According to r2SCAN, Lu₄Hf₂C₅ (lutetium hafnium carbide) (space group #164) has a calculated band gap of 0.00 eV.
According to r2SCAN, Ga2SbAsSe2 (space group P3m1) has a density of 4.81 g/cm³, an energy above competing phases of 40 meV/atom and a cohesive energy of 3.14 eV/atom.
According to r2SCAN, Fe₅CoGe₆ (iron cobalt germanide) (space group #10) has a density of 7.40 g/cm³, an energy above competing phases of 77 meV/atom, a cohesive energy of 4.27 eV/atom and a states at Fermi level of 0.46 per eV per atom.
According to r2SCAN, intermetallic Ti₁₂Rh₈Au₅ (space group #139) (remark: with spin-orbit coupling) has an energy above competing phases of 41 meV/atom.
At the r2SCAN level, the (11-20) surface of Al3BC (space group P63cm) shows an ionization potential of 3.83 eV.
At the r2SCAN level, KSr15Ir8Ta8O48 (space group R3) shows a volume of 12.7 Å³/atom.
According to r2SCAN, the (101̄1) facet of Sc₆ThHf₇N₁₄ (scandium thorium hafnium nitride) (space group #148) has a surface energy of 1.88 J/m2.
At the HSE06+D3 level, tolbachite (copper dichloride) (space group #12) shows a calculated least direct gap of 2.89 eV, a density of 3.52 g/cm³ and an energy above competing phases of -190 meV/atom. As measured, it has a density of 3.4 g/cm³ (monoclinic, 298 K).